According to HISS, an O vacancy with added 2 F near the interface of orthorhombic Hf0.5Zr0.5O2(100) on amorphous SiO2 (0.7 Å into the orthorhombic Hf0.5Zr0.5O2 from interface 1) (remark: one site in one model; shallow levels aren't counted) has a stable charge across the gap of orthorhombic Hf0.5Zr0.5O2 of 0.00 e.